First-principles data

We ran DFT-HSE06 on YCu (space group P6$_3$/mmc, No. 194) and found that its V/N is 23.1 Å3/atom.
We ran DFT-r2SCAN on KAlSe$_2$ (space group I$\bar{4}$2d, No. 122) and found that its a-axis lattice constant is 7.215 Å, its lattice constant c is 8.817 Å, its ρ$_{calc}$ is 3.242 g/cm^3 and its avg. NN distance r$_{NN}$ is 2.611 Å.
When AcRhH$_6$ (space group R$\bar{3}$m, No. 166) (-2% biaxial strain in the (0001) plane) is calculated with PET-OMat-S+D3(BJ) (machine-learned potential), the V/N is 9.1 Å3/atom.
We ran PET-OMAD-S (machine-learned potential) on ZnBAlS$_4$ (space group I$\bar{4}$, No. 82) and found that its bulk modulus is 64 GPa.